DFT results

the gas-phase insertion CoCl2 + SiF2 → Co(SiClF2)Cl | ωB97X-D3(BJ) | Co-Cl distance (reacting bond in the first reactant): 2.09 Å | Co-Cl Mayer bond order (reacting bond in the first reactant): 1.13 | Hirshfeld charge on the Co in the first reactant: 0.44 e